First-principles data

We ran r2SCAN+rVV10 on Pca2_1 ZrO2:(La,Ga) with 6.25% La and 6.25% Ga on the cation sublattice and 3.12% charge-compensating V_O on the O sublattice (fully relaxed, single Zr28La2Ga2O62 SQS) (remark: the polar phase is strongly distorted) and found that its density is 5.974 g/cm³ and its effective polar phonon frequency is 229 cm-1.